Simulation summary

rhombohedral AuK5P2 (R-3m) / rSCAN (remark: doubtful: it includes the strain energy of another functional's geometry) / E_f -0.46 eV per atom
MnFe4Co2Pd (P42/mmc) / DFT-r2SCAN / E_f -0.04 eV per atom
LaSeH (P-6m2) / DFT-PBEsol / E_f -1.55 eV per atom
CaYPTe (R3m) / DFT-r2SCAN / E_f -1.80 eV per atom
cubic Au7Ir (Fm-3m) / mBEEF / E_f 0.19 eV per atom
hexagonal ZnAuCo2Ba4 (P-6m2) / DFT-HSE06 (remark: doubtful: it includes the strain energy of another functional's geometry) / E_f -0.04 eV per atom
MoMn2B4 (Immm) / PET-OMat-S (machine-learned potential) / E_f -0.47 eV per atom
tetragonal RuNb2 (I4/mmm) / DFT-PBEsol / E_f -0.17 eV per atom
CoCu (Pm-3m) / mBEEF (remark: doubtful: the cell isn't fully relaxed) / E_f 0.29 eV per atom
C2N2O3 (Pnma) / r2SCAN+D3(BJ) / E_f 0.50 eV per atom
B5N3PAs (Imm2) / DFT-PBEsol / E_f -0.39 eV per atom
triclinic arsenic sulfoiodide (P-1) / DFT (LDA) (remark: doubtful: it includes the strain energy of another functional's geometry) / E_f -0.37 eV per atom
monoclinic CdTi2I4 (C2/m) / PET-OMat-S (machine-learned potential) (remark: doubtful: it relaxed to a cell whose proportions differ from the given one's by over 8%) / E_f -0.64 eV per atom
tetragonal PtHf8 (I4/mmm) / r2SCAN+rVV10 / E_f -0.12 eV per atom
trigonal InZnKCl6 (P312) / DFT (LDA) (remark: doubtful: it includes the strain energy of another functional's geometry) / E_f -1.50 eV per atom
tetragonal In2Al3AuSe8 (P-4) / DFT-HSE06 / E_f -0.77 eV per atom
rhombohedral Be4MgSSe4 (R3m) / DFT-r2SCAN / E_f -1.02 eV per atom
orthorhombic BiLa4Mg4P3O2 (Amm2) / optPBE-vdW / E_f -1.52 eV per atom
orthorhombic NiV (Pmma) / DFT-r2SCAN / E_f -0.18 eV per atom
tetragonal Ir4MnNb5 (P4/mmm) / DFT (LDA) (remark: doubtful: it includes the strain energy of another functional's geometry) / E_f -0.40 eV per atom
trigonal Pt2ZrS2Se4 (P3m1) / r2SCAN+rVV10 (remark: doubtful: it includes the strain energy of another functional's geometry) / E_f -0.87 eV per atom
ZrRuSi (P-62m) / r2SCAN+SOC (remark: doubtful: it includes the strain energy of another functional's geometry) / E_f -1.00 eV per atom
orthorhombic Al5Co4Ru (Cmmm) / DFT-r2SCAN / E_f -0.61 eV per atom
cubic HgCd3Te4 (Pm-3m) / DFT-PBEsol / E_f -0.21 eV per atom
monoclinic Be3Hg2SnSe6 (C2) / DFT-HSE06 (remark: doubtful: it includes the strain energy of another functional's geometry) / E_f -0.41 eV per atom
orthorhombic AgPd2Sr2 (Immm) / PET-OMAD-S (machine-learned potential) / E_f -0.50 eV per atom
V2Au3Zn (P4/mmm) / DFT-r2SCAN / E_f -0.15 eV per atom
Li2CdSiS2Se2 (Pc) / SevenNet-l3i5 (machine-learned potential) / E_f -0.91 eV per atom
orthorhombic AlPd3 (Cmmm) / DFT-PBEsol / E_f -0.58 eV per atom
tetragonal Co5Ru4 (I4/mmm) / r2SCAN+rVV10 / E_f 0.20 eV per atom
orthorhombic Zr3CdSe (Cmcm) / r2SCAN+D3(BJ)-ATM / E_f -0.58 eV per atom
Ca4SSe3 (R-3m) / DFT-HSE06 (remark: doubtful: it includes the strain energy of another functional's geometry) / E_f -2.23 eV per atom